DFT results

[PBEsol on rescaled r²SCAN geometries] Ru (ruthenium) (space group P6₃/mmc), substitutional Al-P pair (both on Ru sites), 96-site supercell, 4.61 Å apart, on lattice sites 4.69 Å apart, sharing 2 host neighbours (remark: the same calculation in r2SCAN missed its lab check on indium's pairs in Cu and Ag; the interaction reaches far, so further shells and periodic images may matter): Eb (positive if bound) = 0.051 eV